When the reaction Mo(N(CH3)2)2* + H* → Mo(N(CH3)2)* + HN(CH3)2* on Si-terminated Mo3Si(110) is calculated with rev-vdW-DF2 (remark: the saddle is only one stage's, and another may be higher; DFT didn't follow the whole path), the Mo-N bond length in the transition state (breaking bond) is 2.05 Å, the d$_{TS}$(N-H), forming bond is 1.54 Å, the absolute value of the transition-state imaginary frequency, frozen slab is 1089 cm⁻¹, the q$_{Bader}$(ads) at the TS is 0.15 e and the zero-point energy correction to the forward activation energy is -0.12 eV.